First-principles data

When a surface Ru atom (bonded to 9 Ru, and to O of the adsorbate; 1.2 Å below the adsorbate-free surface's top heavy atom) beside intact adsorbed iPrOH on Ru(0001)-p(2×2)-O (θ = 1/4, hcp sites) (adsorbate coverage of 0.99 per nm²) is calculated with r²SCAN ΔSCF on r²SCAN+rVV10 geometries, the Fermi-referenced Ru 3d5/2 XPS binding energy calibrated to a single measured peak is 279.72 eV, the ruthenium 3d5/2 core-electron binding energy shift (ΔCEBE) from the same level in the substrate is -0.28 eV, the Ru 3d5/2 core-level shift excluding final-state screening, relative to the same line of the substrate is -0.24 eV and the final-state relaxation term in BE(Ru 3d5/2) − BE(substrate Ru 3d5/2) is -0.04 eV.
We ran RPBE ΔSCF on r²SCAN+rVV10 geometries on a surface Ru atom (bonded to 6 Al and 4 Ru, and to N of the adsorbate; 0.2 Å above the adsorbate-free surface's top heavy atom) beside intact adsorbed SiH3(NMe2) on pristine RuAl(110) (adsorbate coverage of 1.00 per nm²) (remark: its lab check passed, but had no case like this; its calibration, in a metal, may not carry over; at best metastable, as a reacted form is lower) and found that its Fermi-referenced Ru 3d5/2 XPS binding energy calibrated to a single measured peak is 278.90 eV.